Computed values

* Al2 O3 (Pbcn): DFT-PBEsol shear modulus (VRH average) 153.2 GPa, Young's modulus (Voigt–Reuss–Hill average) 379.6 GPa [experimental value: Al2 O3 (corundum, R-3c): shear modulus 163 GPa (polycrystal, 298 K); Al2 O3 (phase not stated): Young's modulus 400 GPa (fiber)]